DFT results

Calculations on Zr5AlSn3 [P63/mcm] with DFT (r2SCAN) yield a Tc with μ* = 0.10 of 1.5 K and a Tc with μ* = 0.16 of 0.39 K.